{"formula": "agmantinite (Ag2MnSnS4)", "xc": "r²SCAN", "mean Bader basin volume (Ag) [Å³]": 22.4, "mean Bader basin volume (Mn) [Å³]": 14.3, "mean Bader basin volume (Sn) [Å³]": 18.6, "mean Bader basin volume (S) [Å³]": 27.8}